DFT results

[hybrid DFT (HSE06)] interstitial O₂ molecule in a-InGaO with In:Ga = 1:1 (remark: a learned potential made the glass; not checked against measurements, and a related check on crystals missed): standard deviation σ of the (0/-2) transition energy level over sites adjoining voids = 0.25 eV, standard deviation σ of the (0/-1) transition energy level over sites adjoining voids = 0.29 eV, standard deviation σ of the (-1/-2) transition energy level over sites adjoining voids = 0.41 eV